Simulation summary

[r2SCAN] In-Ga-O in the amorphous phase (In:Ga at. ratio 3:1), In atom (bonded to 5 O; to 6 O without the defect; 3.13 Å from the defect) at an O vacancy holding two H (charge +2; as one H on metal and a hydroxyl; the missing O was bonded to 4 In; nearest metals In at 2.2 Å, In at 2.2 Å, In at 2.2 Å, In at 2.7 Å and In at 3.8 Å) (remark: not checked against measurements; a learned potential made the glass; without the cell's charged background, about 0.2 eV higher per unit of positive charge; with the core hole its sign may differ): initial-state ΔBE(In 1s) vs. the In mean in the defect-free film = 0.43 eV, ΔE_B(In 1s, initial state) with respect to the same site in the defect-free cell = 0.34 eV
[r2SCAN] Se-for-N substitution at a threefold N bonded to three Ga, close to the interface between SiO2 and the polar faces of Al0.25Ga0.75N, interface 2 (SiO2 on N-polar Al0.25Ga0.75N(000-1)), 1.1 Å into the Al0.25Ga0.75N (remark: one site in one model; a metastable level in HSE06; the defect moves or rebonds away from this site; the same calculation in HSE06 missed its lab check): trap energy E_T − E_V for the +2/+1 transition, with respect to the Al0.25Ga0.75N valence band = 0.82 eV, trap energy E_T − E_V for the +1/0 transition, with respect to the Al0.25Ga0.75N valence band = 0.63 eV
[r2SCAN] InGaZnO4 (amorphous), O atom (bonded to 1 In, 2 Ga and 1 Zn; 2.51 Å from the defect) at an O vacancy (charge +2; the missing O was bonded to 2 In and 2 Ga; nearest metals In at 2.2 Å, Ga at 2.3 Å, Ga at 2.4 Å, In at 2.7 Å and Ga at 3.3 Å) (remark: not checked against measurements; a learned potential made the glass; without the cell's charged background, about 0.2 eV higher per unit of positive charge; with the core hole its sign may differ): initial-state ΔBE(O 1s) vs. the O mean in the defect-free film = 0.86 eV, ΔE_B(O 1s, initial state) with respect to the same site in the defect-free cell = 0.49 eV
[HSE06 ΔSCF on r2SCAN geometries] In-Ga-O in the amorphous phase (In:Ga at. ratio 1:5), metal with a share of the trapped electrons at interstitial H (charge -1; with two electrons trapped on metals) (remark: not checked against measurements; a learned potential made the glass; without the cell's charged background, about 0.2 eV higher per unit of positive charge; some sites may ionize in a larger cell; most sites include a lasting rearrangement of the glass; most sites are probably less stable than at charge +1): In 3d XPS binding-energy shift from the element's average in the defect-free film (mean over 23 In-occupied sites) = -0.49 eV, lowest In 3d binding energy shift among 23 In sites with respect to the In average in the defect-free film = -0.99 eV, shift in In 3d core-electron binding energy (ΔCEBE) from the In average of the film without defects, maximum of 23 indium sites = -0.10 eV, ΔE_B(In 3d) relative to the In average in the defect-free film (mean of the 3 sites coordinated to 3 O) = -0.50 eV, ΔE_B(In 3d) relative to the In average in the defect-free film (mean of the 16 sites coordinated to 4 O) = -0.52 eV, ΔE_B(In 3d) relative to the In average in the defect-free film (mean of the 4 sites coordinated to 5 O) = -0.38 eV
[r2SCAN+rVV10] one Ar atom on free-standing monolayer 1H-MoS2 with a vacancy of one Mo and three of its S neighbours (cut from the upper face), at the transition state for passing through (remark: the defect has reconstructed, with an atom moved to another site; within the noise): frozen-sheet imaginary wave number ν̃‡ along the reaction coordinate = 95 cm^-1
[PBEsol + non-self-consistent spin-orbit coupling on rescaled r2SCAN geometries] AlRu [Pm-3m, no. 221], unsupported (110) film with a thickness of 4.01 nm, made, 19 atomic layers thick, [1-10] transport direction, T = 300 K (remark: not checked against measurements; a slightly lower magnetic state may exist): Sharvin conductance per unit width with E_F shifted by -0.2 eV = 49.3 G₀/nm, Sharvin conductance per unit width with E_F shifted by -0.1 eV = 47.8 G₀/nm, Sharvin conductance per unit width with E_F shifted by +0.1 eV = 43.1 G₀/nm, Sharvin conductance per unit width with E_F shifted by +0.2 eV = 38.8 G₀/nm
[LDA] antipolar o-ZrO2 (Pbca) doped with 6.25 cat.% La and with F on 3.12% of the anion sites, fully relaxed Zr30La2O62F2 supercell, one special quasi-random structure (remark: not checked against measurements): pseudocubic short-axis length = 5.035 Å, intermediate pseudocubic lattice parameter = 5.081 Å, largest pseudocubic lattice parameter = 5.231 Å
[DD-r2SCAN] 4H-SiC, H_i-Be_Si, lowest-energy configuration for each charge state (remark: not checked against measurements): relaxation volume in charge state 0 = 3.1 Å³, biaxial strain coefficient of the formation energy, (001) plane, tensile strain positive, charge state q = 0 = 8 meV/%, strain sensitivity of the defect formation energy under [100] uniaxial tensile stress, signed minimum over orientations (q = 0) = -33 meV/%, dE_f/dε for uniaxial stress ∥ [100] (ε > 0 in tension, q = 0, max. over orientations) = 21 meV/%